| formula | symmetry | theory | cell volume per atom [Å³ per atom] |
|---|---|---|---|
| KLiMgS2 | I-4m2 | LAK | 22.2 |